LaAg<sub>3</sub>Ga (space group Cmcm) / r2SCAN / width of hyperbolic range 0.00 eV / mean interband ε2 from 800 to 2500 nm 43